Calculated properties

Compound  Case  Method  Remark  Result
zincblende SiGe  substitutional Co on the Si site (Co_Si), an ordered alloy, charge -1, spin 1, about Cs symmetry, nucleus: Si with 4 Ge at 2.41 to 2.42 Å, 3.85 Å from the atom with the most spin, mean of 2 alike  HSE  -  N↑ − N↓ in the atom's Voronoi cell -0.021 electrons; s-orbital spin population in the atom's PAW sphere -0.001 electrons; net p-electron spin within the atom's projector augmented-wave sphere -0.011 electrons
hafnon (hafnium silicate)  complex of substitutional La on the Hf site and H in an interstitial position (La_Hf–Hᵢ), charge +1, spin 1/2, about C1 symmetry, nucleus: La with 8 O at 2.24 to 2.50 Å and 1 H at 2.64 Å, part of the defect, 4.79 Å from the atom with the most spin  HSE  the defect's images may have set the spin's place  N↑ − N↓ in the atom's Voronoi cell 0.004 electrons; s-orbital spin population in the atom's PAW sphere 0.001 electrons; net p-electron spin within the atom's projector augmented-wave sphere 0.003 electrons
ferroelectric orthorhombic hafnium oxide  complex of substitutional Mg on the Hf site and substitutional Mg on the Hf site (Mg_Hf–Mg_Hf), charge -1, spin 1/2, about C1 symmetry, nucleus: Mg with 7 O at 1.95 to 2.35 Å, part of the defect, 2.06 Å from the atom with the most spin  PBEsol on HSE06 geometries  this charge is never the stable one; the electron may be partly the host's own  N↑ − N↓ in the atom's Voronoi cell 0.000 electrons
monoclinic zirconia  complex of substitutional F on the O site and substitutional Ti on the Zr site (F_O–Ti_Zr), charge -1, spin 1, on the O site with 3 Zr at a mean 2.09 Å, about C1 symmetry, nucleus: O with 3 Zr at 2.12 to 2.18 Å and 1 Ti at 2.27 Å, 2.27 Å from the atom with the most spin  r2SCAN on HSE06 geometries  -  N↑ − N↓ in the atom's Voronoi cell 0.037 electrons